Calculated properties

Calculations on hexagonal TaMoMn₄ (P6₃/mmc) with PBE yield a cell volume per atom of 12.8 Å^3/atom.

Calculations on monoclinic SnGeSi₂O₈ (Pm) ((010) in-plane biaxial strain of -2%) with PBE yield a cell volume per atom of 9.3 Å^3/atom.

Calculations on orthorhombic AlGaAsP (Pmm2) ((010) in-plane biaxial strain of +1.2%) with r2SCAN yield a cell volume per atom of 21.9 Å^3/atom.

With PET-OMat-S (machine-learned potential), we obtain for rhombohedral GaAlP₂ (R3m) a cell volume per atom of 20.9 Å^3/atom.

Calculations on PbSn4Te5 (I4/mmm) (+2% biaxial strain in the (100) plane) with PBEsol yield a cell volume per atom of 32.5 Å^3/atom.

Calculations on trigonal Y₃Sc₂GaN₆ (P3m1) with PET-OMat-S (machine-learned potential) yield a cell volume per atom of 12.8 Å^3/atom.

With PBE, we obtain for monoclinic MgZnSiO₄ (C2/m) ([010] axis strained uniaxially by -3%) a cell volume per atom of 10.9 Å^3/atom.

With WC, we obtain for cubic AgCuAuSn (F4̄3m) a cell volume per atom of 17.1 Å^3/atom.